compound  symmetry  system  theory  remark  result
InAl<sub>2</sub>N<sub>2</sub>As  Cm, no. 8  point defect C<sub>N</sub> (site 1 of 4), 1-in-12 replacement  DFT (r2SCAN)  -  energy of substitution 2.28 eV
Ta<sub>5</sub>S<sub>8</sub>  -  sheet  DFT (r2SCAN)  -  a 3.270 angstrom; unit-cell parameter b 5.773 angstrom; thickness d from the bottommost to the topmost atom 9.560 angstrom
(010) Ti<sub>4</sub>Mo surface  P2<sub>1</sub>/m, no. 11  4.4 Å thick film  DFT (r2SCAN)  -  DOS near E<sub>F</sub> (about ±0.2 eV) 1.180 states/eV per atom
Hf<sub>2</sub>TaSi<sub>2</sub>  -  (100) film, approximately 14 Å thick, indexed in the ordered unit cell, with Zr on the outermost Hf sites  DFT (PBEsol)  -  work function 3.80 eV
SrNiGe<sub>2</sub>  Cmcm, no. 63  -  DFT (r2SCAN)  -  DOS near E<sub>F</sub> (about ±0.2 eV) 0.484 states/eV per atom
(11-20) Hf<sub>4</sub>SbAs<sub>2</sub>P surface  P-6m2, no. 187  7.5 Å thick film  hybrid DFT (HSE06)  -  DOS near E<sub>F</sub> (about ±0.2 eV) 0.417 states/eV per atom
Au<sub>4</sub>In<sub>2</sub>SnSb  Pmm2, no. 25  -  r2SCAN+D3(BJ)-ATM  -  ΔE<sub>f</sub> -0.15 eV per atom
CoIn6  P4/mmm  Ga substituting for In (site 1 of 3), 1 in 24  r2SCAN+SOC  -  DOS near E<sub>F</sub> (about ±0.4 eV) 0.565 states/eV per atom
Mg<sub>2</sub>La  P6<sub>3</sub>/mmc, no. 194  -  rev-vdW-DF2  -  DOS near E<sub>F</sub> (about ±0.4 eV) 1.117 states/eV per atom
Mn3FeCo4  Pmm2  -  MEAM (force field)  -  bulk modulus K 178 GPa
(010) Zr<sub>2</sub>Ta<sub>3</sub>Ge<sub>4</sub> surface  P2<sub>1</sub>/c, no. 14  13.9 Å thick film  hybrid DFT (HSE06)  -  DOS near E<sub>F</sub> (about ±0.2 eV) 0.311 states/eV per atom
TaRu<sub>3</sub>Co<sub>2</sub>Al<sub>4</sub>  Amm2, no. 38  neutral point defect V<sub>Co</sub> (next to 8 Al, 4 Co and 2 Ru), simulation box of 40 atoms  DFT (PBEsol)  -  DOS near E<sub>F</sub> (about ±0.4 eV) 0.425 states/eV per atom; cell spin magnetic moment 0.000 μB; maximum local spin moment 0.000 μB
Mn3Rh  -  (111) film, about 8 Å thick, with Fe for the outermost Mn  HSEsol  doubtful: the cells may be in different spin or electronic states, so their differences needn't come from the stated change  net magnetic moment μ 2.80 μB per atom
(010) Cr<sub>4</sub>Ni surface  Fmmm, no. 69  5.8 Å thick film  DFT (r2SCAN)  doubtful  calculated energy band gap 0.00 eV
W<sub>3</sub>Al<sub>8</sub>  C2/m, no. 12  -  DFT (r2SCAN)  -  shortest nearest-neighbor distance 2.562 angstrom
Pt3Ag5  R-3m  Cd substituting for Ag (site 1 of 3), 1 in 20  DFT (r2SCAN)  -  DOS near E<sub>F</sub> (about ±0.4 eV) 0.376 states/eV per atom
Fe<sub>3</sub>PdNi<sub>4</sub>  Pmma, no. 51  point defect Ru<sub>Fe</sub> (site 3 of 3), 1-in-12 replacement  DFT (PBEsol)  -  DOS near E<sub>F</sub> (about ±0.4 eV) 0.937 states/eV per atom; degree of spin polarisation around E<sub>F</sub> -37.56 %; cell spin magnetic moment 41.91 μB; maximum local spin moment 2.844 μB
(100) stannite-type Cu<sub>2</sub>HgSiTe<sub>4</sub> surface  -  12.2 Å thick film  DFT (PBEsol)  -  electron affinity χ 4.70 eV
CaSc2Pd2  P4/mbm  neutral Pd interstitial, 30-atom cell, from the pure elements  MACE-MPA-0 (machine-learned potential)  -  defect formation enthalpy ΔH<sub>f</sub> -0.88 eV
Sc<sub>2</sub>ZrIn  I-4m2, no. 119  -  DFT (r2SCAN)  -  volume 22.8 Å^3/atom
dititanium carbide  P-3m1, no. 164  -  rMS-RPBEl  -  DOS near E<sub>F</sub> (about ±0.4 eV) 0.801 states/eV per atom
ZrInSn<sub>2</sub>  P4/mmm, no. 123  -  MACE-MPA-0 (machine-learned potential)  -  isotropic shear modulus μ (Hill approximation) 25.84 GPa; Hill Young's modulus E<sub>H</sub> 69.50 GPa; c<sub>11</sub> 99.69 GPa; c<sub>12</sub> 66.59 GPa; c<sub>13</sub> 40.48 GPa; c<sub>33</sub> 187.4 GPa
ScVAu4  P4/mmm  neutral V vacancy, 24-atom cell  hybrid DFT (HSE06)  -  DOS near E<sub>F</sub> (about ±0.4 eV) 0.320 states/eV per atom; degree of spin polarisation around E<sub>F</sub> -10.59 %; cell spin magnetic moment 7.45 μB; maximum local spin moment 2.580 μB
Ca<sub>2</sub>PtSi  R3m, no. 160  -  mBEEF  -  DOS near E<sub>F</sub> (about ±0.4 eV) 0.620 states/eV per atom
(100) V<sub>7</sub>Ge surface  I4/mmm, no. 139  6.3 Å thick film  vdW-DF2  doubtful: it includes the strain energy of another functional's geometry  specific surface energy 1.90 J/m^2
LaF3  P-3c1  O substituting for F (next to 6 F and 3 La), 1 in 54  hybrid DFT (HSE06)  -  a 7.212 angstrom; c 7.353 angstrom; mean distance between the dopant and its 9 nearest neighbours 2.704 angstrom; volume change per atom 0.332 %
InAl<sub>2</sub>Ga<sub>2</sub>BP<sub>6</sub>  Cm, no. 8  -  DFT (PBEsol)  -  directionally averaged hole effective mass (harmonic mean) 0.263 mₑ; E<sub>mix</sub> (ref. InGa<sub>4</sub>BP<sub>6</sub> and InAl<sub>4</sub>BP<sub>6</sub>, both Cm) 0.821 meV atom⁻¹
Li<sub>2</sub>TeCl<sub>6</sub>  P-31m, no. 162  -  SevenNet-0+D3(BJ) (machine-learned potential)  -  lowest optical phonon frequency at Γ (imaginary shown as negative) 70.54 cm-1
MgCd2STe2  Cm  (010) surface, 11.0 Å film  DFT (r2SCAN)  -  IP 5.93 eV
MnRuSe<sub>2</sub>  P-4m2, no. 115  sheet, 1 ML  HSE06+D3(BJ)  doubtful  maximum local spin moment 3.843 μB
Pt<sub>3</sub>Ni<sub>5</sub>Ge<sub>5</sub>Si<sub>3</sub>  Cm, no. 8  neutral point defect V<sub>Ge</sub> (site 2 of 4), supercell size: 32 atoms, reference: pure elements  DFT (PBEsol)  -  defect formation enthalpy ΔH<sub>f</sub> 1.81 eV
FeAlO<sub>4</sub>  I4<sub>1</sub>md, no. 109  -  DFT (r2SCAN)  not the ground state; doubtful: it includes the strain energy of another functional's geometry  ΔE<sub>f</sub> -2.04 eV per atom